- hydrolysis of the Si–O bond in the SiO₂ cluster model Si(OH)F₂-OSiH₃ by H2O in aqueous solution, 3 additional explicit water molecules, pure water, associative mechanism: PBE0-D3(BJ)/SMD//B3LYP-D4 (remark: this method missed its lab check) Gibbs energy barrier at 25 °C (largest rise from the reactants or any minimum reached first) 44.3 kJ/mol, log10 of the Eyring rate per bond in s⁻¹ (25 °C, in pure water) 5.0
- rhodium, Ga(Rh): RPBE (remark: the same calculation in PBEsol missed its lab check) relaxation volume 0.5 Å³, slope of the formation energy with tensile biaxial strain in the (111) plane -11 meV/%, slope of the formation energy with tensile strain under uniaxial stress along [100] -3 meV/%
- transition state for diffusion of O into the Si-terminated C54-TiSi2(111) surface, axes a < b < c, the most weakly bound atom of an adsorbed layer of 4.4 O atoms/nm² (3 per cell), with the others left on the surface, between its most stable site up to 2.15 Å deep and that 2.15 to 4.3 Å deep: rev-vdW-DF2 (remark: the clean surface is partly reconstructed) vibrational frequency of O in the fixed host (lower of two modes across the path) 466 cm⁻¹, vibrational frequency of O in the fixed host (higher of two modes across the path) 580 cm⁻¹
- C2(ads) → 2 C(ads) on HfN(100) (Hf/N termination): RPBE//rev-vdW-DF2 (remark: the program warned about an electronic state) activation barrier from the adsorbed reactant 3.17 eV
- Si(110) surface with H termination, reaction Ge2H6(g) + H* → GeH3* + GeH4(g) (exchange with a surface group; the molecule's Ge atom gives one of its own H atoms to the leaving group, and takes the surface's) at a surface Si atom, cell cross-section 1.25 nm² parallel to the surface: rev-vdW-DF2//r²SCAN+rVV10 (remark: not checked against measurements; a lower path may exist) activation barrier (from the adsorbed state) 1.35 eV, transition-state energy (relative to the separated reactants) 1.11 eV, reverse barrier (from the adsorbed products) 1.34 eV, overall barrier (largest rise from any state to a later one, desorption included) 1.35 eV
- Br_Al in Al₃Sc(111) (Al/Sc-terminated, site depth 4.9 Å): BEEF-vdW on rescaled rev-vdW-DF2 geometries (remark: the same calculation in rev-vdW-DF2 missed its lab check on pure metals) substitution energy (Br taken from gaseous HBr minus ½ H2, Al returned to solid Al) 1.98 eV
- gas-phase abstraction reaction of SiCl₄ with SiH₃ to give SiCl₃ and SiH₃Cl: transition-state theory with Eckart tunneling on ωB97M-V//ωB97X-D3(BJ) log10 of the reaction probability per collision (100 °C, high-pressure limit) -12.8, log10 of the reaction probability per collision (200 °C, high-pressure limit) -10.7, log10 of the reaction probability per collision (300 °C, high-pressure limit) -9.3, log10 of the reaction probability per collision (400 °C, high-pressure limit) -8.3
- amorphous InGaZnO₄ (a-InGaZnO₄), Ga atom (with a share of the trapped electrons; neighbours O at 1.88, 1.89 and 1.90 Å; nearest metal Ga at 2.60 Å; 1.56 Å from the defect) at an O vacancy (charge 0; the missing O was bonded to 2 Ga and 1 Zn; nearest metals Ga at 1.6 Å, Ga at 1.6 Å, Zn at 2.0 Å, Zn at 3.8 Å and In at 3.8 Å): r2SCAN meta-GGA (remark: a learned potential made the glass) gain of s electrons in the atom's sphere (relative to the same atom without the defect) 0.06